DFT results

We ran PET-OMat-S (machine-learned potential) on HgS₃Se₂Zn₄ (#44) and found that its lowest optical phonon frequency at Γ (imaginary shown as negative) is 28.47 cm-1.
We ran PET-OMAD-S (machine-learned potential) on SeSn₃Te₂ (#139) (lattice fixed to that of Pb₃SeTe₂) and found that its lowest optical phonon frequency at Γ (imaginary shown as negative) is -75.15 cm-1.
When BGa₃N₈Y₄ (#156) is calculated with DFT (PBEsol), the mean atomic volume is 14.0 Å^3/atom.
When TiNi₆Ge (titanium nickel germanide) (#123) is calculated with r2SCAN+rVV10, the mean atomic volume is 11.1 Å^3/atom.
We ran DFT (PBEsol) on Hg2Mg2S3Te (P4mm) and found that its density of states within about 0.2 eV of the Fermi energy is 0.184 states/eV per atom.
When Ge₄SSnTe₄ (#166) (P = 1 GPa) is calculated with DFT (PBEsol), the mean atomic volume is 24.8 Å^3/atom.
We ran DFT-LDA on acetonitrile (#14) and found that its lowest optical phonon frequency at Γ (imaginary shown as negative) is 92.25 cm-1.
When Li₅PS (#123) is calculated with DFT (PBEsol), the Debye temperature from elastic constants is 656.1 K.
We ran r2SCAN+rVV10 on C₄FeO₄ (#72) (under uniaxial strain of -1% in the [100] direction) and found that its mean atomic volume is 13.5 Å^3/atom.
When Cd₂S₃Sn₂Te (#99) is calculated with hybrid DFT (HSE06), the calculated Eg is 0.00 eV.
We ran CHGNet 0.3.0 (machine-learned potential) on La₃V₂O₇ (lanthanum vanadium oxide) (#139) (remark: not the ground state) and found that its bulk modulus is 141 GPa.
We ran DFT (r2SCAN) on NbRu₂Ti₂V₂Zr (#115) and found that its net magnetization is 0.00 μB/atom.
We ran PBEsol+D3(BJ) on C₄H₈I₄Sn (#114) (+1.5% (110) biaxial strain, out-of-plane dimension fixed) and found that its calculated smallest direct gap is 3.067 eV.
We ran DFT (r2SCAN) on intermetallic CaTiIrAl (#216) and found that its mean atomic volume is 16.8 Å^3/atom.
We ran DFT-LDA on intermetallic UPb (#123) and found that its density of states within about 0.2 eV of the Fermi energy is 2.993 states/eV per atom, its average Fermi velocity is 1.606 10⁵ m/s, its spin polarisation in the vicinity of the Fermi level is 60.82 % and its largest on-site spin moment is 2.126 Bohr magnetons.
When Ca₂HfFeO₆ (calcium hafnium iron oxide) (#225) is calculated with DFT (PBEsol), the bulk modulus is 194 GPa.